clean Ru(0001) single-crystal surface, ordered monolayer of the alcohol C12H26O (R-OH → RO* + ½ H2, R = dodecyl), molecules packed at 4.54 per nm², 2 to a cell / r²SCAN+rVV10 on rev-vdW-DF2 geometries (remark: not checked against measurements) / energy change per molecule on reaction of the gas with the uncoated surface (negative if energy is released) -1.84 eV / φ (uncoated substrate) 5.16 eV
pristine TiN(100), ordered monolayer of the phosphonic acid C6H7O3P (R-PO(OH)2 → RPO3* + H2, R = phenyl), molecules packed at 4.48 per nm², 2 to a cell / rev-vdW-DF2 (remark: not checked against measurements) / energy change per molecule on reaction of the gas with the uncoated surface (negative if energy is released) -2.93 eV / energy change per unit area on reaction of the gas with the uncoated surface (negative if energy is released) -13.1 eV/nm² / φ (uncoated substrate) 3.18 eV
pristine GaN(10-10), ordered monolayer of the thiol C18H38S (R-SH → RS* + H*, R = octadecyl, H* on a surface anion), molecules packed at 2.43 per nm², 2 to a cell / BEEF-vdW on rev-vdW-DF2 geometries (remark: not checked against measurements) / energy change per molecule on reaction of the gas with the uncoated surface (negative if energy is released) -3.62 eV
clean Cu(111) single-crystal surface, ordered monolayer of the carboxylic acid C12H24O2 (R-COOH → RCOO* + ½ H2, R = undecyl), molecules packed at 5.21 per nm², 2 to a cell / rev-vdW-DF2 (remark: not checked against measurements) / energy change per molecule on reaction of the gas with the uncoated surface (negative if energy is released) -1.46 eV / energy change per unit area on reaction of the gas with the uncoated surface (negative if energy is released) -7.6 eV/nm² / φ (uncoated substrate) 5.07 eV
clean W(110) single-crystal surface, ordered monolayer of the phosphonic acid C11H25O4P (R-PO(OH)2 → RPO3H* + ½ H2, R = 11-hydroxyundecyl), molecules packed at 4.72 per nm², 1 to a cell / rev-vdW-DF2 (remark: not checked against measurements) / energy change per molecule on reaction of the gas with the uncoated surface (negative if energy is released) -3.78 eV / energy change per unit area on reaction of the gas with the uncoated surface (negative if energy is released) -17.8 eV/nm² / φ (uncoated substrate) 5.07 eV
bare monoclinic HfO2(001), ordered monolayer of the thiol C11H24S (R-SH → RS* + H*, R = undecyl, H* on a surface anion), 2.53 molecules per nm², 2 per cell / rev-vdW-DF2 (remark: not checked against measurements; includes a rearrangement of the surface) / energy change per molecule on reaction of the gas with the uncoated surface (negative if energy is released) -2.37 eV / energy change per unit area on reaction of the gas with the uncoated surface (negative if energy is released) -6.0 eV/nm²
(101) face of α-cristobalite (SiO₂) bearing 4.9 single silanol groups per square nanometre, ordered monolayer of the silanetriol C11H26O4Si (O-H* + R-Si(OH)3 → O-Si(OH)2R* + H2O, R = 11-hydroxyundecyl), molecules packed at 2.45 per nm², 1 to a cell / BEEF-vdW on rev-vdW-DF2 geometries (remark: not checked against measurements; the silanes aren't cross-linked) / energy change per molecule on reaction of the gas with the uncoated surface (negative if energy is released) -1.45 eV
adsorbate-free α-Al₂O₃(0001), ordered monolayer of the sulfonic acid C18H38O3S (R-SO3H → RSO3* + H*, R = octadecyl, H* on a surface anion), molecules packed at 3.41 per nm², 2 to a cell / BEEF-vdW on rev-vdW-DF2 geometries (remark: not checked against measurements) / energy change per molecule on reaction of the gas with the uncoated surface (negative if energy is released) -4.01 eV
bare Cu2O(111), ordered monolayer of the thiol C10H5F17S (R-SH → RS* + H*, R = 1H,1H,2H,2H-perfluorodecyl, H* on a surface anion), 2.15 molecules per nm², 2 per cell / r²SCAN+rVV10 on rev-vdW-DF2 geometries (remark: not checked against measurements; a non-stoichiometric surface may be more stable; includes a rearrangement of the surface) / energy change per molecule on reaction of the gas with the uncoated surface (negative if energy is released) -3.06 eV
clean (101) facet of anatase-phase TiO₂, ordered monolayer of the thiol C12H26S (R-SH → RS* + H*, R = dodecyl, H* on a surface anion), molecules packed at 3.45 per nm², 2 to a cell / optB88-vdW on rev-vdW-DF2 geometries (remark: not checked against measurements; protons moved, so the layer isn't quite the equation's product) / energy change per molecule on reaction of the gas with the uncoated surface (negative if energy is released) -2.16 eV
bare Mo(110), ordered monolayer of the phosphonic acid C10H6F17O3P (R-PO(OH)2 → RPO3* + H2, R = 1H,1H,2H,2H-perfluorodecyl), 3.58 molecules per nm², 1 per cell / r²SCAN+rVV10 on rev-vdW-DF2 geometries (remark: not checked against measurements) / energy change per molecule on reaction of the gas with the uncoated surface (negative if energy is released) -4.31 eV / φ (uncoated substrate) 4.76 eV
clean Ir(111) single-crystal surface, ordered monolayer of the thiol C4H10S (R-SH → RS* + ½ H2, R = butyl), molecules packed at 4.49 per nm², 2 to a cell / BEEF-vdW on rev-vdW-DF2 geometries (remark: not checked against measurements; a thicker slab probably binds a little more strongly) / energy change per molecule on reaction of the gas with the uncoated surface (negative if energy is released) -1.50 eV